According to r²SCAN+D3(BJ), trigonal SbSe2 (P-3m1) has a D_calc of 5.870 g/cm³, a mean nearest-neighbor separation of 2.772 Å, a lattice parameter along the a axis of 3.837 Å, a cell length c of 6.204 Å and a d_min(Sb–any atom) of 2.772 Å. According to GGA-PBEsol, Sr4Te3S (Pm-3m) (+2% uniaxial strain along [001]) has a D_calc of 4.596 g/cm³, a mean nearest-neighbor separation of 3.234 Å, a shortest Te nearest-neighbour distance of 3.234 Å, a largest Te–ligand distance in the first coordination shell of 3.305 Å and an average transverse strain of -0.218 %. According to r²SCAN, BaHfSb2O8 (P-3m1) has a D_calc of 5.342 g/cm³, a mean nearest-neighbor separation of 1.965 Å and a lattice parameter along the a axis of 5.797 Å. At the r²SCAN level, rhombohedral Al5N2PAs2 (R3m) shows a D_calc of 3.365 g/cm³, a mean nearest-neighbor separation of 2.129 Å, a lattice parameter along the a axis of 3.614 Å, a cell length c of 44.99 Å and a mean first-shell distance at the Al site of 2.241 Å. According to GGA-PBEsol, trigonal NaCaLaBr6 (P3) has a D_calc of 4.623 g/cm³, a mean nearest-neighbor separation of 3.024 Å, a lattice parameter along the a axis of 7.931 Å, a cell length c of 4.493 Å and a mean distance d_avg of the 9 nearest atoms from the Ca site of 3.100 Å. According to r²SCAN, monoclinic Zn3SeTe2 (C2/c) has a D_calc of 6.499 g/cm³, a mean nearest-neighbor separation of 2.675 Å, a lattice parameter along the a axis of 6.885 Å, a unit-cell edge length b of 12.25 Å, a cell length c of 6.848 Å and a β angle of the conventional unit cell of 110.2 degrees. At the r²SCAN level, FePtP6 (C2/m) shows a D_calc of 5.888 g/cm³, a mean nearest-neighbor separation of 2.232 Å, a lattice parameter along the a axis of 11.12 Å, a unit-cell edge length b of 7.889 Å, a cell length c of 7.901 Å and a β angle of the conventional unit cell of 134.7 degrees. At the GGA-PBEsol level, Mn2CoCd (F-43m) (remark: not the ground state) shows a D_calc of 8.632 g/cm³, a mean nearest-neighbor separation of 2.600 Å, a lattice parameter along the a axis of 6.004 Å and a mean distance d_avg of the 8 nearest atoms from the Cd site of 2.600 Å. According to GGA-PBEsol, cubic LaTi7O12 (Im-3) has a D_calc of 5.165 g/cm³, a mean nearest-neighbor separation of 2.032 Å, a lattice parameter along the a axis of 7.538 Å and a mean first-shell distance at the Ti site of 2.002 Å. According to r²SCAN, cubic VCd3 (Pm-3m) (uniaxial strain ε = -1.5% along [110]) (remark: not the ground state) has a D_calc of 8.199 g/cm³, a mean nearest-neighbor separation of 2.988 Å, a shortest V nearest-neighbour distance of 2.988 Å, a largest V–ligand distance in the first coordination shell of 3.040 Å and an average transverse strain of 0.527 %. In the lab, SnSe (orthorhombic distorted rock salt, Pnma) shows a density of 6.18 g/cm³ (300 K). According to r²SCAN+rVV10, tetragonal SnSe (P4/nmm) has a D_calc of 5.888 g/cm³, a mean nearest-neighbor separation of 2.852 Å, a lattice parameter along the a axis of 5.091 Å, a cell length c of 4.302 Å and a mean distance d_avg of the 4 nearest atoms from the Se site of 2.852 Å. At the r²SCAN level, rhombohedral KLiInAs (R3m) shows a D_calc of 3.501 g/cm³, a mean nearest-neighbor separation of 2.874 Å, a lattice parameter along the a axis of 4.315 Å, a cell length c of 20.81 Å and a mean distance d_avg of the 6 nearest atoms from the In site of 2.970 Å. At the r²SCAN level, IrTi7 (Fm-3m) shows a D_calc of 6.619 g/cm³, a mean nearest-neighbor separation of 2.860 Å, a lattice parameter along the a axis of 8.088 Å and a mean distance d_avg of the 12 nearest atoms from the Ir site of 2.860 Å. In the lab, In2Te3 (cubic, F-43m) shows a density of 5.75 g/cm³ (298 K). According to GGA-PBEsol, In2Te3 (Fdd2) has a D_calc of 6.931 g/cm³, a mean nearest-neighbor separation of 2.928 Å, a lattice parameter along the a axis of 13.12 Å, a unit-cell edge length b of 13.51 Å, a cell length c of 6.620 Å and a mean distance d_avg of the 6 nearest atoms from the In site of 3.045 Å. According to r²SCAN, cubic HgSnBi2 (Pm-3m) has a D_calc of 10.27 g/cm³, a mean nearest-neighbor separation of 3.268 Å and a lattice parameter along the a axis of 7.813 Å. At the GGA-PBEsol level, tetragonal CuAlSiO4 (I-4) shows a D_calc of 3.654 g/cm³, a mean nearest-neighbor separation of 1.725 Å, a lattice parameter along the a axis of 4.606 Å, a cell length c of 7.822 Å and a mean distance d_avg of the 4 nearest atoms from the Cu site of 2.106 Å.